DFT results

C2H12F6N2Si (C2/c), pressurized to 3 GPa
functional: GW (G0W0 from r2SCAN)
calculated VBM–CBM gap: 11.34 eV

keatite (SiO2)
functional: DFT-r2SCAN
calculated VBM–CBM gap: 6.28 eV
experiment: SiO2 (phase not stated): band gap 9.0 eV (300 K)